Simulation summary

Q: What does MACE-MPA-0 (machine-learned potential) give for a neutral lanthanum antisite on the aluminum site (LaAl) in Al2LaSiZn [I4mm] (25-atom cell, μi = μi(pure element))?
A: The defect formation energy is 1.6 eV.

Q: What does DFT (r2SCAN) give for CdHgMg4Se6 [P1]?
A: The energy of mixing from Mg2CdSe3 and Mg2HgSe3 in the Cc structure is 0.095 meV/atom.

Q: What does HSEsol give for the (11-20) As2CuPdSr2 surface [P-6m2] (8.4 Å thick film)?
A: The work function is 3.8 eV.

Q: What does DFT (r2SCAN) give for Se substituting for O (site 1 of 3) in CaV2O6 [C2/m] (1 in 36)?
A: The substitution energy is 3.2 eV.

Task: estimate the TM result for uranium-site molybdenum (MoU) in CaF8LiU [I-4] (1 out of 4).
Answer: net spin moment of the cell 4 μB and largest spin moment on one atom 1.009 μB

Q: What does DFT-PBEsol give for a neutral magnesium self-interstitial (Mg_i) in AuMg3N [Pm-3m] (40-atom cell, μi = μi(pure element)) (remark: doubtful)?
A: The defect formation energy is 2.6 eV.

Task: estimate the r2SCAN+D3(BJ)-ATM result for antimony-site germanium (GeSb) (5-fold site) in a sheet of FInS4Sb2 (1 out of 8) (remark: doubtful).
Answer: electron affinity 5.0 eV

Task: estimate the r2SCAN+D3(BJ) result for a sheet of HgSe2Te [C2/m] (number of layers: 2).
Answer: electron affinity 4.1 eV

Q: What does hybrid DFT (HSE06) give for AlIn5P6 [C2]?
A: The computed widest gap near the Fermi level is 1.758 eV and the computed gap between filled and empty levels is 1.758 eV.

Task: estimate the PBEsol+DMFT result for a neutral indium antisite on the chromium site (InCr) in CrIn2Se4 [Imma] (28 atoms per supercell).
Answer: largest lasting moment of a d shell in the paramagnet 4.268 μB and largest instantaneous moment of a d shell 4.357 μB

Task: estimate the DFT (r2SCAN) result for F3Li2Rb [I4/mmm] (remark: doubtful).
Answer: hole mass (harmonic mean over directions) 2.304 m_e

Q: What does DFT-PBEsol give for the (110) In2N4ScY surface [P4mm] (4.7 Å thick film)?
A: The surface energy is 0.9 J/m².

Task: estimate the hybrid DFT (HSE06) result for Ge3HfO8 [P2/m].
Answer: lattice constant a 4.507 Å, lattice constant b 2.960 Å and lattice constant c 9.063 Å

Task: estimate the DFT (LDA) result for a neutral H vacancy (site 1 of 3) in KH3O2 [P21/c] (24-atom cell).
Answer: net spin moment of the cell 1 μB and largest spin moment on one atom 0.576 μB

Q: What does DFT (r2SCAN) give for CN4Si2 [Aea2]?
A: The computed widest gap near the Fermi level is 4.922 eV and the computed gap between filled and empty levels is 4.922 eV.

Task: estimate the PET-OMat-S (machine-learned potential) result for Mg3YZn3 [P6_3/m].
Answer: volume 20 Å³ per atom

Task: estimate the HSE06+D3(BJ) result for HfPt2Se3Te3 [Cm].
Answer: computed widest gap near the Fermi level 0.314 eV and computed gap between filled and empty levels 0.314 eV

Q: What does hybrid DFT (HSE06) give for a neutral vacant germanium site (VGe) (site 2 of 3) in Ge2Ir [C2/m] (Ge-rich case, periodic cell with 36 atoms) (remark: doubtful: it includes the strain energy of another functional's geometry)?
A: The defect formation energy is 2.0 eV.

Task: estimate the Stillinger-Weber (force field) result for ordered ZnTe0.6Se0.4 [C2].
Answer: bulk modulus 71 GPa

Task: estimate the hybrid DFT (HSE06) result for a (110) film of Cl6Cs2FeLi (ca. 14 Å thick, outermost chlorine exchanged for bromine).
Answer: electron affinity 5.4 eV

Task: estimate the DFT (r2SCAN) result for silicon-site gallium (GaSi) in Cu2MnS4Si [I-42m] (1 out of 5).
Answer: net spin moment of the cell 24 μB and largest spin moment on one atom 4.349 μB

Task: estimate the DFT (LDA) result for the (110) AsMnRu2 surface [Fm-3m] (6.3 Å thick film).
Answer: work function 4.8 eV

Task: estimate the hybrid DFT (HSE06) result for a neutral vacant antimony site (VSb) (site 1 of 2) in CdO3Sb [R3] (30-atom cell, μi = μi(pure element)) (remark: doubtful: it includes the strain energy of another functional's geometry).
Answer: defect formation energy 2.0 eV

Task: estimate the hybrid DFT (HSE06) result for the (110) Au3Ca2Sr surface [P4/mmm] (5.1 Å thick film) (remark: doubtful).
Answer: density of states within about 0.2 eV of the Fermi level 0.603 states/eV per atom